{"formula": "β-Si3N4(0001) with 6.0 NH2 and 6.0 NH per nm²", "case": "reaction N-H* + BCl3 → N-BCl2* + HCl (first ligand exchange), 1.50 nm² cell", "xc": "ωB97M-V//r²SCAN+rVV10", "remark": "not checked against measurements", "adsorption energy before reaction (negative if bound) [eV]": -1.73, "reaction energy (from the separated reactants to the separated products) [eV]": -0.82, "reaction energy (from the separated reactants to the adsorbed products, before desorption) [eV]": -0.92, "desorption energy of the gaseous product [eV]": 0.10}
{"formula": "SiO₂(101) surface in the α-cristobalite phase with a silanol number of 4.9 OH/nm² (single silanols)", "case": "etch step (*O)2ZrF2 + H2O(g) → (*O)ZrF2(OH)···*OH (H2O adding across the Zr-O back bond; once the site has reacted with 1 HF; Zr in place of the reacting Si atom; the site also has a dative bond to *OH), cell area 1.63 nm²", "xc": "HSE06-D3(BJ)//r²SCAN+rVV10", "remark": "not checked against measurements", "adsorption energy before reaction (negative if bound) [eV]": -0.87, "reaction energy (from the separated reactants to the product) [eV]": -0.14, "reaction energy (from the separated reactants to the product, at the best site found) [eV]": -0.15}
{"formula": "H-terminated Si(111) (one H per surface Si atom)", "case": "etch step (*Si)SiH2(OH) + H2O(g) → *SiH + SiH2(OH)2(g) (H2O breaking the last Si-Si back bond), cell area 1.15 nm²", "xc": "HSE06-D3(BJ)//r²SCAN+rVV10 with a CCSD(T) cluster correction", "remark": "not checked against measurements", "adsorption energy before reaction (negative if bound) [eV]": -0.33, "reaction energy (from the separated reactants to the separated products) [eV]": -0.79, "reaction energy (from the separated reactants to the adsorbed products, before desorption) [eV]": -0.98, "desorption energy of the gaseous product [eV]": 0.19}
{"formula": "2×1-reconstructed Si₀.₅Ge₀.₅(100) surface, one H per dimer atom", "case": "etch step (*Ge)(*GeH)(*Si)SiH + Cl2(g) → (*Ge)(*Si)SiHCl + *GeHCl (Cl2 breaking the Si-Ge dimer bond), one Si at the site coordinated before the step to H at 1.49 Å, Si at 2.36 Å and Ge at 2.40 and 2.45 Å, 1.22 nm² simulation cell", "xc": "RPBE//r²SCAN+rVV10", "remark": "not checked against measurements; one random arrangement of the alloy", "adsorption energy before reaction (negative if bound) [eV]": 0.10, "reaction energy (from the separated reactants to the product) [eV]": -2.41}
{"formula": "hydroxylated monoclinic HfO2(-111), with 2.3 terminal OH and 2.3 bridging OH per nm²", "case": "reaction O-H* + HfCp(NMe2)3 → O-Hf(C5H5)(NMe2)2* + HNMe2 (first ligand exchange), 1.31 nm² cell", "xc": "ωB97M-V//r²SCAN+rVV10", "remark": "not checked against measurements", "adsorption energy before reaction (negative if bound) [eV]": -1.51, "reaction energy (from the separated reactants to the separated products, at the best site found) [eV]": -3.35}
{"formula": "hydroxylated α-Al2O3(0001), with 15.3 bridging OH per nm²", "case": "reaction O-H* + SiPh(OMe)3 → O-SiPh(OMe)2* + MeOH (first ligand exchange), 1.37 nm² cell", "xc": "ωB97M-V//r²SCAN+rVV10", "remark": "not checked against measurements", "adsorption energy before reaction (negative if bound) [eV]": -1.23, "reaction energy (from the separated reactants to the separated products) [eV]": -0.62, "reaction energy (from the separated reactants to the separated products, at the best site found) [eV]": -0.86, "reaction energy (from the separated reactants to the adsorbed products, before desorption) [eV]": -1.38, "desorption energy of the gaseous product [eV]": 0.75}
{"formula": "Ge(111)-Cl surface", "case": "reaction Si2H6(g) + Cl* → SiH3* + SiH3Cl(g) (exchange with a surface group; the two bonds swap partners) at a surface Ge atom, 1.25 nm² supercell", "xc": "HSE06-D3(BJ)//r²SCAN+rVV10", "remark": "not checked against measurements", "adsorption energy before reaction (negative if bound) [eV]": -0.25, "reaction energy (from the separated reactants to the separated products) [eV]": -0.81}